Calculated properties

[HSE06 (partly with r2SCAN force constants) + T-matrix and Boltzmann transport] wurtzite GaN, Bi on the Ga site, charge state +2, free-carrier scattering neglected, directionally averaged (remark: the same calculation in r2SCAN missed its lab check on dopants that give free carriers; the defect's scattering is probably a little low; from a small supercell, whose images affect the defect strongly): n_defect for a 10% reduction in κL at room temperature = 3.3e+18 per cm³, n_defect for a 50% reduction in κL at room temperature = 5.4e+19 per cm³